formula & space group & system & functional & remark & result \\
\hline
AuSb & Fm$\bar{3}$m & - & SCAN+rVV10 & - & N(E) within ~0.2 eV of E$_F$ 0.455 states/eV per atom; avg. Fermi velocity v$_F$ 13.65 10⁵ m/s \\
ZnPtIrMg & F$\bar{4}$3m & - & SCAN & - & N(E) within ~0.2 eV of E$_F$ 0.246 states/eV per atom; avg. Fermi velocity v$_F$ 10.35 10⁵ m/s \\
Al$_2$GaNiRh$_2$Ti$_3$ & Amm2 & - & PBEsol & - & N(E) within ~0.2 eV of E$_F$ 0.490 states/eV per atom; arithmetic mean of the Voigt and Reuss shear moduli 77.53 GPa; Hill Young's modulus E$_H$ 201.9 GPa; Poisson's ratio from the Hill-averaged bulk and shear moduli 0.302; longitudinal wave velocity of the polycrystalline aggregate 6.325 km s⁻¹; aggregate shear-wave velocity V$_S$ 3.366 km s⁻¹ \\
InTi$_3$ & I4/mmm & - & r2SCAN & - & N(E) within ~0.2 eV of E$_F$ 0.799 states/eV per atom; avg. Fermi velocity v$_F$ 2.712 10⁵ m/s; directionally averaged bare plasma frequency 3.258 eV; ω$_p$ (basal plane) 3.728 eV; intraband plasma frequency ω$_p$ (E ∥ c) 2.013 eV; direction-averaged ρλ 14.89 10⁻¹⁶ Ω m² \\
Al$_3$NiTa$_2$ & R$\bar{3}$m & - & mBEEF & - & N(E) within ~0.2 eV of E$_F$ 0.497 states/eV per atom \\
InCu$_2$ & Fd$\bar{3}$m & - & AM05+SOC & doubtful: the average over energy may be far from the value at the Fermi level itself, and can even change the other way & N(E) within ~0.2 eV of E$_F$ 0.239 states/eV per atom \\
MnPbAl2 & I4/mmm & on the lattice of MnGaAl2 & r2SCAN & - & N(E) within ~0.2 eV of E$_F$ 0.257 states/eV per atom; avg. Fermi velocity v$_F$ 7.987 10⁵ m/s; near-E$_F$ spin polarization 34.41 %; highest spin magnetic moment among all atomic sites 2.940 Bohr magnetons \\
Zn$_2$Au$_2$Pd & R$\bar{3}$m & - & HISS & - & N(E) within ~0.2 eV of E$_F$ 0.180 states/eV per atom \\
Zr2WV3 & R-3m & on the lattice of Zr2WMo3 & r2SCAN & - & N(E) within ~0.2 eV of E$_F$ 2.033 states/eV per atom; directionally averaged bare plasma frequency 3.655 eV; ω$_p$ (basal plane) 3.411 eV; intraband plasma frequency ω$_p$ (E ∥ c) 4.100 eV; direction-averaged ρλ 8.199 10⁻¹⁶ Ω m²; in-plane ρλ product 9.129 10⁻¹⁶ Ω m² \\
Ti$_2$Hf & P$\bar{6}$2m & constrained to the HfZr$_2$ lattice & HSE06 & - & N(E) within ~0.2 eV of E$_F$ 0.692 states/eV per atom \\
Mo$_5$V & Cmmm & - & r2SCAN & - & N(E) within ~0.2 eV of E$_F$ 0.500 states/eV per atom; directionally averaged bare plasma frequency 7.119 eV; direction-averaged ρλ 8.136 10⁻¹⁶ Ω m² \\
Zr$_3$N & P6$_3$22 & - & PBEsol & doubtful: the average over energy may be far from the value at the Fermi level itself, and can even change the other way & N(E) within ~0.2 eV of E$_F$ 0.695 states/eV per atom \\